Computed values

Crystal; Case; Method; Remark; Conduction-band offset from the electrode Fermi level (P away from the interface) [eV]; Schottky barrier for electrons ΦBn (P toward the contact) [eV]; Hole SBH at the interface on the tail side of the polarization vector [eV]; Hole barrier height for polarization directed toward the interface [eV]
CoAl(110)/w-ZnO(0001)/CoAl(110) heterostructure under short-circuit boundary conditions; 8 cation planes thick, CsCl-type CoAl strained to fit the film, single domain; PBEsol with a finer k-mesh on r2SCAN+rVV10 geometries; "the same calculation in HSE06 missed its lab check; an interface reacted; carriers spilled into the film in r2SCAN+rVV10, so barriers and fields reflect a pinned band edge, not the interface"; -0.97; -0.01; 1.67; 0.71
a shorted capacitor of wurtzite Al0.67Sc0.33N (0001) between Pt(111) electrodes; 8 cation planes thick, ordered alloy with zigzag chains of the rarer cation, fcc Pt strained to fit the film, abrupt single-domain model, with Mo in place of the metal of the electrode's first plane at its top interface, polarized away from the top interface; PBEsol with a finer k-mesh on r2SCAN+rVV10 geometries; "the same calculation in HSE06 missed its lab check; an electrode reconstructed"; 0.59; 1.95; 2.33; 0.98